MACE-MPA-0 (machine-learned potential) run on YSc₂In₃N₆ [Cm], -1.2% biaxial strain parallel to (001) finished: strain energy Es = 3.136 meV per atom, average in-plane stress (tensile positive) = -3.356 GPa
DFT-PBEsol run on BaSnZr2O6 [Pmm2], -0.5% biaxial strain in the (001) plane finished: strain energy Es = 0.525 meV per atom, average in-plane stress (tensile positive) = -1.136 GPa
DFT-PBE run on Li₂TaNbO₆ [R3], +0.5% biaxial strain parallel to (11-20) finished: strain energy Es = 0.301 meV per atom, average in-plane stress (tensile positive) = 1.214 GPa
DFT-PBEsol run on Be₄ReGa [F-43m], ε_[111] = +2%, uniaxial (remark: doubtful) finished: strain energy Es = 0.358 meV per atom
DFT-PBE run on IrAgCuAl₉ [P4mm], +2.25% biaxial strain parallel to (001) (remark: doubtful) finished: strain energy Es = 7.685 meV per atom
PBE+D3(BJ) run on WMoS₃Te [P3m1], -1.5% biaxial strain parallel to (0001) finished: strain energy Es = 7.357 meV per atom, average in-plane stress (tensile positive) = -4.095 GPa
DFT-PBEsol run on SnSi3C2Ge2 [Pm], +2.4% shear strain between [001] and [010] finished: strain energy Es = 1.490 meV per atom, τ = 1.277 GPa
PET-OMat-S (machine-learned potential) run on cubic BAs [F-43m], +3.38% shear strain between [001] and [110] finished: strain energy Es = 6.786 meV per atom, τ = 4.579 GPa